Computed values

1. interstitial H in non-crystalline SnO₂, -1 charge state, H–Sn bond length 1.72 Å, shortest H···O distance 2.12 Å: r²SCAN (remark: a learned potential made the glass; this method's wavenumbers just missed their lab check) harmonic ν_max of H 1849 cm^-1, net atomic charge of H from Bader analysis -0.32 e